## copper(I) chloride-IV
r2SCAN+rVV10 results
field gradient Vzz at Cu: 5.15 10²¹ V/m²
asymmetry η of the gradient at Cu: 0.00
quadrupole resonance frequency of ⁶³Cu: 13.70 MHz
quadrupole coupling of ⁶³Cu: 27.40 MHz